{"compound": "Sn2SiGe5C2", "space_group": "Cm", "method": "DFT-r2SCAN", "ρ [g/cm³]": 5.528, "average nearest-neighbor distance ⟨d_NN⟩ [Å]": 2.211, "a-axis length [Å]": 12.52, "cell length b [Å]": 3.777, "cell length c [Å]": 9.469, "β angle of the conventional unit cell [degrees]": 118.8}
{"compound": "Y3PtPd2In3", "space_group": "P-62m, #189", "method": "MACE-MPA-0 (machine-learned potential)", "shear modulus (VRH average) [GPa]": 35.71, "isotropic Young's modulus in the Voigt–Reuss–Hill (VRH) scheme [GPa]": 94.48, "elastic constant C11 [GPa]": 137.9, "elastic constant C12 [GPa]": 63.91, "elastic constant C13 [GPa]": 75.88, "elastic constant C33 [GPa]": 99.23}
{"compound": "Hf2PSe (11-20) surface", "space_group": "R3m, #160", "system": "7.2 Å thick", "method": "DFT-r2SCAN", "γ_surf [J m-2]": 1.32}
{"compound": "MgY5Sc4 (1 1 0) surface", "space_group": "P4/mmm, #123", "system": "4.9 Å thick", "method": "DFT-HSE06", "N(E) within ~0.2 eV of E_F [states/eV per atom]": 1.391}